[ωB97M-V//PBE0-D3(BJ)] gas-phase reaction SiH2(CH3)2 → SiHCH3 + CH4 (remark: this method missed its lab check on main-group barriers): enthalpy of activation at 298 K for a single step = 310.6 kJ mol⁻¹
[optB88-vdW//PBE0-D3(BJ)] gas-phase reaction Al(CH3)Cl2 → AlCl + CH3Cl (remark: the same calculation in ωB97M-V missed its lab check on main-group barriers): enthalpy of activation at 298 K for a single step = 376.9 kJ mol⁻¹